* PbBi4Te7 (P-3m1): r2SCAN+rVV10 formation energy -0.31 eV/atom; vs expt.: formation enthalpy -223 kJ/mol